## coherently strained Si0.5Ge0.5 on (001) silicon, Ge atom (bonded to 1 Si at 2.41 Å and 2 Ge at 2.48 to 2.50 Å; 2.0 Å from the defect's centre; 6.1 Å into the Si0.5Ge0.5 from the interface) at a Si vacancy (charge -2; 4.9 Å into the Si0.5Ge0.5 from the interface) in a stack
HSE results
remark: one small model of the interface
intrinsic-atomic-orbital (IAO) charge of Ge (ground state): -0.21 e